At the HSE06 (relaxed in HSE06) + transition-state theory with r2SCAN prefactors level, H at an interstitial site in amorphous Sn-Zn oxide (Sn:Zn = 1:2 at. ratio) (simulation cell of 154 atoms, sample ID 1) (remark: a learned potential made the glass; the activation energy is too high, to judge by measurements on In-Ga-Zn oxides) shows an E_a of defect diffusion in charge state +1, 100–400 °C of 1.15 eV and a common logarithm of the pre-exponential diffusion constant D₀ in cm² s⁻¹, charge state +1, 100 to 400 °C of -2.9. At the PW6B95-D3(BJ)//ωB97X-D3(BJ) level, the reactant-side complex (gas-phase oxidative addition, CuI + N₂H₄ → Cu(NH₂)₂I) (singlet spin state) (remark: not checked against measurements) shows an enthalpy relative to the separated reactants at 298 K of -138.5 kJ mol⁻¹. According to rev-vdW-DF2, the decomposition of HCOOH* to HCOO* + H* over Mo(321) in the presence of coadsorbed cyclopentadienyl (Cp) at 2.4 nm⁻² (lateral cell area: 1.67 nm²) (remark: the layer has a lower arrangement that the search missed) has an O-H separation at the saddle point for the dissociating bond of 1.26 Å, an abs(ν_imag) at the TS, rigid slab of 1293 cm⁻¹, a q_ads(TS), net Bader charge of -1.32 e and a zero-point energy correction to the forward activation energy of -0.17 eV. At the DFT-HSE06 level, W substituting for Ge (W_Ge) in cristobalite-like GeSe₂ (No. 122) (μ_i = μ_i(pure element) for every species) (remark: a hybrid suits this metal reservoir poorly; not checked against measurements) shows a defect formation energy ΔH_D,q (q = +2, E_F = E_V) of 0.34 eV. According to HSE06 on r2SCAN geometries (VASP), N on P's site at the coherent twin boundary on (111) in BP (F-43m) (a rotation twin, charge 0, relative to its site in the bulk) (remark: not checked against measurements) has an E_site at d = 1.0 Å from the fault center (cation-face side, hexagonal layer) of 0.092 eV, an E_site (cubic stacking, 1.6 Å from the fault midplane toward the anion face) of 0.015 eV and an E_site (cubic stacking, 4.3 Å from the fault midplane toward the anion face) of 0.002 eV. At the DFT-r2SCAN level, an O atom (neighbours Ga at 1.87 Å (which has 5 O), Ga at 1.90 Å (5 O), Ga at 2.09 Å (4 O), Ga at 2.11 Å (5 O); 2.28 Å from the defect) at an O vacancy holding one H (charge 0; as H on metal; the missing O was bonded to 3 Ga; nearest metals Ga at 1.6 Å, Ga at 1.8 Å, Ga at 2.3 Å, Ga at 3.3 Å and Ga at 3.7 Å) in amorphous Ga₂O₃ (a-Ga₂O₃) (remark: a learned potential made the glass; this form is never the stable one in HSE06) shows a N_s↑ − N_s↓ in the atom's PAW sphere of 0.013 electrons and a p spin population ρ_p inside the atom's PAW sphere of 0.056 electrons. At the HSE06 on r2SCAN+rVV10 geometries level, AlN in the flat-layer P6_3/mmc-type hexagonal structure (planarity imposed), with Ga on 8.33% and Lu on 8.33% of cation sites (zero external stress, random alloy modelled by one Al₄₀Ga₄Lu₄N₄₈ SQS) (remark: this method missed its lab check) shows a calculated E_gap (counting any defect levels) of 4.04 eV. At the DFT-HSE06 level, Ag substituting for In (Ag_In) in bixbyite In₂O₃ (No. 206) (charge +1, spin 1/2, on the In site with 6 O at a mean 2.18 Å, about Ci symmetry, nucleus: In with 6 O at 2.13 to 2.22 Å, 3.87 Å from the atom with the most spin, mean of 2 alike) (remark: the isotropic part lacks core polarization) shows a principal ¹¹⁵In hyperfine coupling constant of smallest magnitude of -52.5 MHz, an A(¹¹⁵In) principal value (second largest in magnitude) of -58.6 MHz and a ¹¹⁵In HFC tensor principal value of greatest magnitude of -59.2 MHz. According to rev-vdW-DF2, the band of the bend of NH bonded to Hf and Si (one mode per cell) at the reacting site before the step N-Hf(NH2)(NEtMe)2* + NH3 → N-Hf(NH2)2(NEtMe)* + HNEtMe (earlier: Hf(NEtMe)4 binds at N-H and loses NEtMe as HNEtMe, then NH3 replaces the grafted group's NEtMe with NH2, releasing HNEtMe) on β-Si3N4(0001) with 6.0 NH2 and 6.0 NH per nm² (1.5 nm² cell) (remark: such values missed their lab check in r2SCAN+rVV10) has a harmonic frequency of 953 cm⁻¹. According to ωB97M-V/C-PCM//B3LYP-D4, the Si etch reaction in which HF₂⁻(aq) accompanied by NH₄⁺(aq) cleaves the Si-Si bond of the model cluster SiH(OH)₂-SiH₃ (3 additional explicit water molecules, 1 M preassociated etchant, associative pathway) (remark: this method missed its lab check) has a relative Gibbs energy of the pre-reactive complex (25 °C, separated reactants as zero) of 15.0 kJ mol⁻¹, a relative Gibbs energy of TS1 (Si-F formation, 25 °C, separated reactants taken as zero) of 47.9 kJ mol⁻¹, a ΔG(INT1, adduct) at 25 °C relative to separated reactants of 36.8 kJ mol⁻¹, a G(TS2) − G(separated reactants) for the Si–Si bond-breaking step at 25 °C of 56.9 kJ mol⁻¹, a free energy of intermediate 2, with the bond cleaved and a new group on the centre, relative to the isolated reactants at 25 °C of 39.7 kJ mol⁻¹ and a ΔG of the product complex vs. separated reactants (25 °C) of -112.7 kJ mol⁻¹. At the HSE06 on r2SCAN geometries level, an O atom (bonded to 3 Ga; 2.43 Å from the defect) at interstitial H (charge +1; as a hydroxyl; nearest metals Ga at 2.5 Å, In at 2.6 Å, Ga at 2.6 Å, Ga at 2.7 Å and In at 2.8 Å) in a-In-Ga-O (cation ratio In:Ga = 1:1) (remark: such values missed their lab check; a learned potential made the glass; includes a lasting rearrangement of the glass) shows a ¹⁷O quadrupolar coupling constant C_Q of 6.39 MHz. At the DD-r2SCAN level, As substituting for O (As_O) in baddeleyite (ZrO₂) (3-fold Zr-coordinated O site, mean distance 2.09 Å, total magnetic moment 0 μB for q = +1 and 1 μB for q = 0, metastable configuration for q = +1) (remark: it has rearranged away from the named sites; a lower electronic state was found; one charge is never the lowest (negative U); the carrier changes its orbital on the way; the host also self-traps holes; such barriers missed their lab check, and real ones can be far lower) shows a ΔE_b for hole capture, q = 0 (classical, from potential energy curves along the configuration coordinate) of 2.20 eV and a Marcus barrier height for hole trapping at the defect with charge 0 of 0.76 eV.